(0 0 1)-oriented monoclinic Ca2Ag3Au surface (space group Cm), CaAu termination above Ag by r²SCAN => WF 3.03 eV
Mg8AgZn2 (space group C2/m), (100) surface, ending in half a plane of Mg over Mg and MgZn by r²SCAN => WF 3.74 eV
(2 1 1)-oriented cubic Sr3Ru4Ga4 surface (space group I-43m), a half-occupied layer of Ga termination above 2 Ga by r²SCAN => WF 3.33 eV
(1 1 1)-oriented cubic Ti3Zn3N surface (space group Fd-3m), N (out of Zn3N) termination above Zn by r²SCAN => WF 4.20 eV
(0 1 0)-oriented orthorhombic LaOs2B2 surface (space group Fddd), B termination above LaOs2 by r²SCAN => WF 3.96 eV
Ba2Sr6Ca3 (space group R-3m), (0001) surface, ending in Sr over Ba by r²SCAN => WF 2.76 eV
(1 1 0)-oriented cubic Pr3InO surface (space group Pm-3m), a half-occupied layer of Pr termination above PrInO by r²SCAN => WF 2.84 eV
(01-12)-oriented rhombohedral Cu3MgFe2O8 surface (space group R-3m), Fe termination above CuMgO4 by r²SCAN => WF 4.89 eV
Ca3Ir4Si4 (space group I-43m), (211) surface, ending in Ca (out of CaIrSi) over Si by r²SCAN => WF 2.95 eV
CaRhIn4 (space group Pmma), (100) surface, ending in half a plane of In over In and CaRhIn by r²SCAN => WF 4.15 eV
(10-10)-oriented hexagonal HfCo3B2 surface (space group P6/mmm), HfCo termination above B by r²SCAN => WF 4.90 eV
(0 0 1)-oriented monoclinic U2Mo3Si4 surface (space group P2_1/c), U termination above 2 Si by r²SCAN => WF 3.26 eV
(1 0 1)-oriented tetragonal Sc2HfAlC surface (space group P4/mmm), a half-occupied layer of ScHf termination above ScAlC by r²SCAN => WF 3.55 eV
(0 1 0)-oriented monoclinic Mn3Pd7 surface (space group C2/m), Mn3Pd7 termination above Mn3Pd7 by r²SCAN => WF 4.56 eV
D022 HfGa3 (space group I4/mmm), (001) surface, ending in HfGa over 2 Ga by r²SCAN => WF 4.25 eV
BaNiSn2Ge (space group I4mm), (101) surface, ending in Ba over Sn and Ni by r²SCAN => WF 1.79 eV